Computed values

According to PBEsol, Sc2Ni2Sn [P4/mbm] (r2SCAN structure) has a mean Fermi velocity of 4.46 ×10⁵ m/s.